DFT-r2SCAN predicts that Os substituting for Ru in Ta2RuNiSn2 (I-42d) (1 in 4) has a substitution energy of 0.15 eV.

r²SCAN+rVV10 predicts that a S atom occupying a P lattice site (S_P) (site 1 of 3) in Y2Co12P7 (P-6) (site fraction 1/14) (remark: doubtful: it includes the strain energy of another functional's geometry) has a substitution energy of 0.73 eV.

DFT-HSE06 predicts that a Ta atom occupying a Se lattice site (Ta_Se) in β-indium monoselenide (P63/mmc) (site fraction 1/16) (remark: doubtful: it includes the strain energy of another functional's geometry) has a substitution energy of 5.79 eV.

r²SCAN+rVV10 predicts that Se substituting for S in 2H-WS2 (P63/mmc) (1 in 16) has a substitution energy of 0.59 eV.

r²SCAN+SOC predicts that a Lu atom occupying an Y lattice site (Lu_Y) (next to 2 Ir and 4 Te) in Y4IrTe3 (Cmmm) (site fraction 1/16) (remark: doubtful: it includes the strain energy of another functional's geometry) has a substitution energy of 0.30 eV.

PET-OMAD-S (machine-learned potential) predicts that Zn substituting for Cd in CdInSbSe (R3m) (1 in 7) has a substitution energy of 0.11 eV.

vdW-DF2 predicts that a Zn atom occupying an Al lattice site (Zn_Al) (next to 12 Ag) in Ag7Al3 (P-1) (site fraction 1/9) (remark: doubtful: it includes the strain energy of another functional's geometry) has a substitution energy of 0.05 eV.

PET-MAD-S 1.6 (machine-learned potential) gives an In atom occupying a Sn lattice site (In_Sn) in BaAu2SnS4 (C2221) (site fraction 1/4) a substitution energy of -0.36 eV.

BEEF-vdW predicts that a Si atom occupying an Al lattice site (Si_Al) (next to 8 Al and 4 Zr) in ZrTi2Al5 (I4/mmm) (site fraction 1/25) (remark: doubtful: it includes the strain energy of another functional's geometry) has a substitution energy of 0.15 eV.

PET-OMat-S (machine-learned potential) predicts that a Ge atom occupying a Si lattice site (Ge_Si) (next to 3 Ni and 6 Ti) in TiNiSi (P-62m) (site fraction 1/9) has a substitution energy of 0.46 eV.

DFT-PBEsol gives a La atom occupying a Ti lattice site (La_Ti) (14-fold site) in Ti2Ni (Fd-3m) (site fraction 1/16) a substitution energy of 1.60 eV.

r²SCAN-L gives a Pt atom occupying a Si lattice site (Pt_Si) in Ta2Si (ditantalum silicide) (I4/mcm) (site fraction 1/8) (remark: doubtful: it includes the strain energy of another functional's geometry) a substitution energy of 0.44 eV.

DFT-r2SCAN predicts that Te substituting for Al in chalcopyrite AgAlS2 (I-42d) (1 in 10) has a substitution energy of 5.08 eV.

rVV10 gives an As atom occupying a P lattice site (As_P) (site 2 of 2) in P2WO8 (C2/m) (site fraction 1/8) a substitution energy of 3.99 eV.

GAM gives a Mn atom occupying a Mg lattice site (Mn_Mg) in MgCu2 (P63/mmc) (site fraction 1/12) (remark: doubtful: it includes the strain energy of another functional's geometry) a substitution energy of 0.11 eV.

DFT-PBEsol predicts that a Hg atom occupying an Al lattice site (Hg_Al) in Zn7Al (Fm-3m) (site fraction 1/4) has a substitution energy of 0.37 eV.

MS-PBEl gives an In atom occupying a Se lattice site (In_Se) in plumboselite (Pb3SeO5) (site fraction 1/4) (remark: doubtful: it includes the strain energy of another functional's geometry) a substitution energy of 0.81 eV.

BEEF-vdW gives a Zn atom occupying a Mg lattice site (Zn_Mg) in MgHg2Te3 (Imm2) (site fraction 1/5) (remark: doubtful: it includes the strain energy of another functional's geometry) a substitution energy of 0.86 eV.

DFT-HSE06 predicts that an Ir atom occupying a Sn lattice site (Ir_Sn) in Ta3Sn (Pm-3n) (site fraction 1/8) has a substitution energy of -1.11 eV.

PET-MAD-S 1.6 (machine-learned potential) gives a Ga atom occupying a Sn lattice site (Ga_Sn) in Y4CSn2 (I4/mmm) (site fraction 1/10) a substitution energy of 1.10 eV.

DFT-HSE06 predicts that Mg substituting for Ag in AgGeTaO5 (C2/c) (1 in 4) (remark: doubtful: it includes the strain energy of another functional's geometry) has a substitution energy of -2.15 eV.

DFT (LDA) gives In substituting for Cd (site 1 of 4) in Cd6S5Se (R3) (1 in 12) (remark: doubtful: it includes the strain energy of another functional's geometry) a substitution energy of 0.93 eV.

r²SCAN+SOC gives an As atom occupying a N lattice site (As_N) in δ-hafnium nitride (site fraction 1/27) a substitution energy of 5.22 eV.

DFT-r2SCAN gives a K atom occupying a Sr lattice site (K_Sr) (12-fold site) in Sr3Pt4Ge2 (C2/m) (site fraction 1/9) a substitution energy of 1.82 eV.

DFT (LDA) gives a Sb atom occupying a S lattice site (Sb_S) in Na2CoS2 (Ibam) (site fraction 1/12) (remark: doubtful: it includes the strain energy of another functional's geometry) a substitution energy of 1.89 eV.

DFT-r2SCAN gives a Si atom occupying a Ga lattice site (Si_Ga) (site 2 of 2) in Ga2Al3BAs6 (Pm) (site fraction 1/4) (remark: doubtful) a substitution energy of 1.54 eV.

DFT-r2SCAN predicts that a Ge atom occupying an In lattice site (Ge_In) (site 1 of 2) in Pd12In3Sn (P4/mmm) (site fraction 1/6) has a substitution energy of 0.58 eV.

rVV10 predicts that a Li atom occupying a Pd lattice site (Li_Pd) in TiPd2 (I4/mmm) (site fraction 1/18) (remark: doubtful: it includes the strain energy of another functional's geometry) has a substitution energy of 0.33 eV.

WC gives a Ba atom occupying a Sr lattice site (Ba_Sr) in antiferrodistortive strontium titanate (site fraction 1/8) (remark: doubtful: it includes the strain energy of another functional's geometry) a substitution energy of 0.26 eV.

DFT (LDA) predicts that a Cd atom occupying an In lattice site (Cd_In) in InGaAlN3 (Cc) (site fraction 1/6) (remark: doubtful: it includes the strain energy of another functional's geometry) has a substitution energy of 2.46 eV.

DFT-PBEsol gives a Sr atom occupying a La lattice site (Sr_La) (13-fold site) in Mg3La4Y (P4/mmm) (site fraction 1/16) a substitution energy of 0.35 eV.

DFT-r2SCAN gives a Zn atom occupying an In lattice site (Zn_In) (next to 3 As and 1 P) in In2Ga3P2As3 (Cm) (site fraction 1/6) a substitution energy of 0.24 eV.